Calculations on a single aluminum impurity atom in Hf3BN2 [Immm] with DFT-PBEsol yield a Hf-site substitutional solution enthalpy of Al of 2.47 eV, a solution energy of Al on the Hf site at saturation of 3.21 eV and a volume change per Al atom substituting for Hf of -2.8 Å^3.